r²SCAN predicts that AlGaCuMg₃Y₃ (P6̄, no. 174) has a volume of 22.5 Å³ per atom.
r²SCAN gives Ru₂ZrHf (Fm3̄m, no. 225) a permittivity at 633 nm (ε1) of 6.1 and a permittivity at 633 nm (ε2) of 24.
r²SCAN gives Ti3Cu3Ga2 (Pmmm) a resistivity times mean free path along worst axis of 16.8 ×10⁻¹⁶ Ω m² and a spin polarisation of current of -6 %.
r²SCAN predicts that Sr5InGe2 (I4/mcm) has an energy of formation of -0.61 eV per atom.
r²SCAN gives InZn₇Cu₅ (Imm2, no. 44) an absorption of a small sphere in water (400 to 700 nm) of 8.4 μm²/μm³ and an absorption of a small sphere in water (700 to 1350 nm) of 1.6 μm²/μm³.
r2SCAN shifted to the HSE06 gap gives AlTl₂CsF₆ (R3̄m, no. 166) an onset of direct absorption at 1 per μm of 5.75 eV, a calculated onset above band gap of 0.00 eV, an onset of direct absorption at 10 per μm of 5.92 eV, a direct absorption at 589 nm of 0.00 per μm and an efficiency of an ideal solar cell 0.5 μm thick by direct absorption of 0.0 %.
r2SCAN+U predicts that Ca3V2Si4O14 (C2/c) has a volume of 11.8 Å³ per atom.
r²SCAN predicts that Re₃Li₄O₈ (R3̄m, no. 166) has a mean Bader basin volume (Li) of 3.0 Å³, a mean Bader basin volume (Re) of 10.6 Å³ and a mean Bader basin volume (O) of 13.2 Å³.
r²SCAN gives BiPd₁₄Cr (P4/mmm, no. 123) a states at the Fermi level per eV per atom of its element (Cr 3d) of 1.82, a states at the Fermi level per eV per atom of its element (Pd 4d) of 1.21, a states at the Fermi level per eV per atom of its element (Bi 6s) of 0.11 and a states at the Fermi level per eV per atom of its element (Bi 6p) of 0.30.
HSE06 gives Fe4OF6 (C2/c) a sizes of the largest moments within atomic spheres (Fe) of 3.49 μB.
r²SCAN gives SnPt₂BaSb (P4/nmm, no. 129) a width of hyperbolic range of 0.00 eV and a mean interband ε2 from 800 to 2500 nm of 25.
r²SCAN gives ScZrNiCu (F-43m) a volume of 16.5 Å³ per atom.
r2SCAN+rVV10 predicts that PdCo₂Ni₄Se₁₂ (C2/m, no. 12) has a states at the Fermi level of 0.41 per eV per atom.
HSE06 gives U₂RaRb₂O₇ (I4/mmm, no. 139) a calculated band gap of 3.76 eV.
r²SCAN gives ScZrFe2 (P4/mmm) a permittivity at 633 nm (ε1) of 3.3 and a permittivity at 633 nm (ε2) of 15.
r2SCAN+U predicts that WNb₂O₇F (Cmmm, no. 65) has a field gradient Vzz (F) of 13.3 ×10²¹ V/m² and a field gradient's asymmetry (F) of 0.15.